Computed values

Ba2 O11 Ra3 Zr3 [#123] | DFT (r2SCAN) | decomposition energy (negative if stable): 4 meV atom⁻¹
B1 N5 Sr2 [#12] | DFT (r2SCAN) | decomposition energy (negative if stable): 46 meV atom⁻¹
N2 Na2 Th1 [#164] | DFT (r2SCAN) | decomposition energy (negative if stable): 15 meV atom⁻¹
Be2 H7 La1 [#205] | DFT (r2SCAN) | decomposition energy (negative if stable): 47 meV atom⁻¹